Computed values

Task: estimate the r²SCAN0 result for trigonal Zn$_{5}$Be$_{3}$S$_{5}$Se$_{3}$ (P3m1).
Answer: theoretical direct band gap 3.899 eV

Task: estimate the r²SCAN result for monoclinic Cd$_{4}$ZnBeTe$_{6}$ (Cm).
Answer: mass density 5.647 g/cm3, average nearest-neighbor distance ⟨d$_{NN}$⟩ 2.632 angstrom, cell parameter a 7.739 angstrom, cell parameter along the b axis 13.39 angstrom, c 7.316 angstrom and conventional unit-cell parameter β 90.03 degrees